{"formula": "Cu2Nb2O7", "sg": "C2/c", "xc": "Meep, on r2SCAN+U with the gap of HSE06", "polarization extinction ratio (PER) of the wire grid at 365 nm [dB]": 0.3, "wire-grid polarizer transmittance at 365 nm [%]": 96}
{"formula": "Sr2LaSbO6", "sg": "P21/c", "case": "wavelength: 193, thickness: 1000, diameter: 30, bias: 2, gap: HSE06, bands: hse06", "xc": "AMSET (on HSE06's bands)", "μ_e in the photodiode [cm2/V·s]": 31.4, "mobility μ_p of holes in the photodiode material [cm2/V·s]": 2.0}
{"formula": "Ca4Bi2O9", "sg": "P-3c1", "xc": "DFT-r2SCAN", "atomic volume [Å3/atom]": 14}
{"formula": "NaCd3", "sg": "Fm-3m", "case": "(110) surface", "xc": "r2SCAN+rVV10", "work function [eV]": 3.0}
{"formula": "CrThN2", "sg": "P4/nmm", "xc": "DFT-r2SCAN", "total magnetic moment per atom [μ_B/atom]": 0.0}
{"formula": "MgZn2", "sg": "I41/amd", "xc": "DFT-r2SCAN", "total magnetic moment per atom [μ_B/atom]": 0.0}
{"formula": "CuMg2AlSe4", "sg": "I-42m", "xc": "DFT-r2SCAN", "total magnetic moment per atom [μ_B/atom]": 0.0}
{"formula": "Y2BC2", "sg": "I4/mmm", "case": "(110) surface", "xc": "DFT-PBEsol", "work function [eV]": 2.8}
{"formula": "Fe5Al6", "sg": "Immm", "xc": "r2SCAN, from the optical spectrum", "free-carrier plasma frequency ω_p [eV]": 2.23}
{"formula": "calcite-type scandium orthoborate", "sg": "R-3c", "xc": "DFT-r2SCAN", "enthalpy of formation [eV atom⁻¹]": -3.3}
{"formula": "NiAs-type ScTe", "sg": "P63/mmc", "xc": "r2SCAN+rVV10", "current spin polarisation (positive for majority spin) [%]": 0.00, "rms electron velocity at the Fermi level [10⁵ m/s]": 3.83, "minimum directional plasma frequency [eV]": 2.76, "ρλ product [10⁻¹⁶ Ω m²]": 19.1, "resistivity–mean free path product along the most favorable axis [10⁻¹⁶ Ω m²]": 12.4, "resistivity × electron MFP, worst axis [10⁻¹⁶ Ω m²]": 26.2}
{"formula": "Mg2Ir6B", "sg": "Fm-3m", "xc": "DFT-r2SCAN", "G-modulus [GPa]": 109, "Young's modulus E [GPa]": 286}